Computed values

Task: estimate the rVV10 result for a two-dimensional (2D) nanosheet of 1T-TaS2 (1 layer).
Answer: N(E) within ~0.2 eV of EF 0.558 states/eV per atom

Task: estimate the PW91 result for the (001) surface of RhCu2 (I4/mmm) (10.9 Å film).
Answer: N(E) within ~0.2 eV of EF 1.149 states/eV per atom

Q: What does PBE give for the (100) surface of LaY3P4 (I4/mmm) (11.6 Å film) (remark: doubtful)?
A: The N(E) within ~0.2 eV of EF is 0.055 states/eV per atom.

Q: What does LDA give for orthorhombic Ni2Ge(010) surface (3.8 Å film)?
A: The N(E) within ~0.2 eV of EF is 1.100 states/eV per atom.